Simulation summary

At the LDA level, the (11-20) surface of Ba2MgAu6Al (R-3m) (10.3 Å film) shows a vacuum work function of 4.19 eV.

According to HSE06, a Mg$_4$Au$_3$Ga(110) slab (No. 123) (4.6 Å slab) has a vacuum work function of 3.99 eV.

According to vdW-DF2, a W$_2$Pt$_3$Pd(110) slab (No. 25) (9.0 Å slab) has a vacuum work function of 5.20 eV.

According to optPBE-vdW, the (110) surface of Nb4W5Mo (P4/mmm) (9.0 Å film) has a vacuum work function of 4.74 eV.

According to BLYP, a V$_3$Ag$_2$(110) slab (No. 139) (4.2 Å slab) has a vacuum work function of 3.80 eV.

At the HSE12 level, a thin film exposing the (0001) face of Pt$_2$Cu (thickness of about 13 Å, with substitution of the outermost Pt by Pd) shows a vacuum work function of 5.27 eV.

At the r2SCAN level, a Ti$_3$Ir$_2$Pd(101) slab (No. 123) (11.1 Å slab) shows a vacuum work function of 4.15 eV.

According to PBEsol, a thin film exposing the (11$\bar{2}$0) face of LaAg$_2$Zn (approximately 11 Å thick, indexed in the ordered unit cell, with Cu on the outermost Ag sites) has a vacuum work function of 3.51 eV.

According to PBEsol, a La$_3$Ga$_3$Ge(010) slab (No. 44) (4.4 Å slab) has a vacuum work function of 3.18 eV.

At the r2SCAN level, a (110) film of Ti2FeIn (about 8 Å thick (on the ordered crystal's own axes), with Al for the outermost In) shows a vacuum work function of 4.44 eV.

According to r2SCAN+SOC, a Mg$_4$YCu$_2$(10$\bar{1}$1) slab (No. 166) (12.2 Å slab) has a vacuum work function of 3.70 eV.

According to MS0, an Y$_8$FeGa$_2$(100) slab (No. 12) (8.5 Å slab) has a vacuum work function of 3.05 eV.

According to PBEsol, a TiCoAl(100) slab (No. 107) (8.5 Å slab) has a vacuum work function of 3.97 eV.

At the HSEsol level, a La$_3$Rh$_2$CuIn$_3$(10$\bar{1}$0) slab (No. 189) (19.5 Å slab) shows a vacuum work function of 2.66 eV.

At the AM05 level, a Ti$_3$Mo$_2$Zn(101) slab (No. 123) (9.0 Å slab) shows a vacuum work function of 2.88 eV.

According to r2SCAN, a SrMgAu$_2$Ge$_2$(11$\bar{2}$0) slab (No. 164) (6.6 Å slab) has a vacuum work function of 3.56 eV.